Calculated properties

Task: estimate the PBEsol result for Ge2 Ni1 Pd1 (No. 11) (-2.25% uniaxial strain along [010]).
Answer: density of states within about 0.2 eV of the Fermi level 0.355 states/eV per atom and uniaxial stress, positive in tension -1.506 GPa

Q: What does PBE give for Mg2HgSeTe2 (I-4m2) (+2.4% biaxial strain in the (001) plane)?
A: The lowest optical phonon at the zone centre (negative if imaginary) is 21.19 cm⁻¹.